At the HSE06 level, a neutral boron interstitial defect (B(i)) in Si1 Ta1 Zr1 (P4/nmm, no. 129) (24-atom cell, μ_i = μ_i(pure element)) (remark: doubtful: it includes the strain energy of another functional's geometry) shows a defect formation energy of 1.1 eV.
According to HSE06, a neutral vacancy on the aluminum sublattice (V(Al)) (9-fold site) in Al9 Ru2 Y3 (Immm, no. 71) (calculated in a cell of 42 atoms) has a density of states within about 0.4 eV of the Fermi level of 0.346 states/eV per atom.
According to GGA-PBEsol, ThCuAsO (P4/nmm) (remark: without LO-TO splitting) has a top optical phonon of 440 cm⁻¹.
At the SevenNet-0+D3(BJ) (machine-learned potential) level, an arsenic-for-nitrogen substitution (As(N)) (next to 5 In and 1 Sc) in In1 N2 Sc1 (Pmma, no. 51) (1/16 substitution) shows a substitution energy of 3.8 eV.
According to LDA, Co5 Mn6 Ni1 (Immm, no. 71) has a net moment of 2.1 μB per atom.
At the optB88-vdW level, Co2 Ni1 Si2 (Pmma, no. 51) shows a theoretical band gap of 0.0 eV.
According to r2SCAN+SOC, a silver-for-gold substitution (Ag(Au)) in B11 TiAu (1/16 substitution) has a density of states within about 0.4 eV of the Fermi level of 0.537 states/eV per atom.
According to HSE06, a neutral vacancy on the phosphorus sublattice (V(P)) (site 8 of 8) in Mo3 P8 Ta3 W2 (Pm, no. 6) (calculated in a cell of 32 atoms) has a density of states within about 0.4 eV of the Fermi level of 0.365 states/eV per atom.